## ordered Mg0.5Zn0.5O (space group Pna21, No. 33), wavelength: 193
HSE06 with independent particles results
absorption coefficient α at λ = 193 nm from the HSE06 band structure: 17.56 per μm
independent-particle optical dielectric constant from the HSE06 band structure: 3.00
Abbe value based on the HSE06 electronic structure: 31.2

## lithium iron fluoride (Li2Fe3F8) (space group C2/m, No. 12), wavelength: 193
HSE06 with independent particles results
absorption coefficient α at λ = 193 nm from the HSE06 band structure: 0.6 per μm
independent-particle optical dielectric constant from the HSE06 band structure: 2.12
Abbe value based on the HSE06 electronic structure: 42.3

## wurtzite MgTe (space group P63mc), wavelength: 193
HSE06 with independent particles results
absorption coefficient α at λ = 193 nm from the HSE06 band structure: 140.92 per μm
independent-particle optical dielectric constant from the HSE06 band structure: 5.00
Abbe value based on the HSE06 electronic structure: 13.6